Calculated properties

Formula  Space group  System  Method  Remark  Result
Zn4GeSiO8  I-4, #82  -1% axial strain in the [110] direction  MACE-MPA-0+D3(BJ) (machine-learned potential)  -  energy relative to the unstrained structure 0.367 meV atom⁻¹; longitudinal stress in uniaxial tension (+) or compression (−) -0.976 GPa
YSc4InN6  Amm2, #38  (001) in-plane biaxial strain of +2.4%, no out-of-plane cell relaxation  DFT (r2SCAN)  doubtful  energy relative to the unstrained structure 16.55 meV atom⁻¹